{"formula": "(110)-oriented Rh5Hf4Sc surface", "sg": "No. 123", "case": "4.6 Å film", "xc": "HSE06 hybrid DFT", "E_vac − E_F [eV]": 3.85}
{"formula": "(010)-oriented CuAg5 surface", "sg": "No. 38", "case": "8.4 Å film", "xc": "MEAM (force field)", "surface energy per unit area [J/m^2]": 0.92}